Computed values

When HgCa2Si in Fm-3m, No. 225 is calculated with r2SCAN, the bulk modulus is 47 GPa.

We ran r2SCAN on PbGdFeTiO6 in Pc and found that its shear modulus is 77 GPa and its Young's modulus is 202 GPa.

When Si4As2O11 in P1, No. 1 is calculated with r2SCAN, static, by perturbation theory, the largest static d for like polarisations is 1.36 pm/V and the powder-averaged static d is 0.78 pm/V.

When AlGaAgNaO4 in P2_1, No. 4 is calculated with r2SCAN+rVV10, the density-of-states mass of the electrons is 0.39 mₑ, the density-of-states mass of the holes is 5.15 mₑ, the electrons' least distance to the next band, among the states near their edge is 3.81 eV, the electron mass in the lightest direction is 0.36 mₑ, the electron mass in the heaviest direction is 0.42 mₑ and the distance from the electrons' edge to the other spin's is 0.00 eV.

We ran r2SCAN+rVV10 on K3BaBi4O12 in Im-3m and found that its contrast of the reflectance between polarisations at 555 nm is 0 points.

We ran r2SCAN+rVV10 on WAsS in R-3m, No. 166 and found that its bulk modulus is 66 GPa.

When Mg4B2O3 in P-3m1 is calculated with r2SCAN, from the optical spectrum, the plasma energy of the free electrons is 2.38 eV.

When NbSi in Cmcm, No. 63 is calculated with r2SCAN, the formation energy is -0.61 eV/atom.

When wurtzite MgS in P63mc is calculated with r2SCAN, the electronic permittivity by r2SCAN is 3.76. In experiments on MgS (rock salt, Fm-3m), the electronic permittivity is 5.1.

When HfCuTlTe3 in Cmcm, No. 63 is calculated with r2SCAN+rVV10, the shear modulus is 21 GPa and the Young's modulus is 53 GPa.

When CdCa3O4 in R-3m, No. 166 is calculated with r2SCAN, the bulk modulus is 124 GPa.

When the (110) surface of Na2PdP2 in Cmcm is calculated with r2SCAN+rVV10, the ionization energy is 2.53 eV.

When WTiO5 in P-1, No. 2 is calculated with HSE06, the static dielectric constant is 33.3.

When ordered InTe0.125S0.875 in R3m, No. 160 is calculated with r2SCAN+rVV10, the computed band gap is 1.16 eV.

When GdAlO3 perovskite in Pnma (temperature: 300) is calculated with r2SCAN, the share of the heat-carrying phonons' scattering that is by four-phonon collisions at 300 K by the Boltzmann equation in r2SCAN is 4.0 % and the free path beyond which half of the heat is carried at 300 K by the Boltzmann equation in r2SCAN is 90.8 nm.

We ran r2SCAN on SnIn12Ag5 in I422, No. 97 and found that its width of the hyperbolic range of photon energy is 0.00 eV, its chroma C* is 1, its lightness L* is 93, its redness a* is 0.00, its yellowness b* is 1 and its least plasma energy over polarisations is 5.58 eV.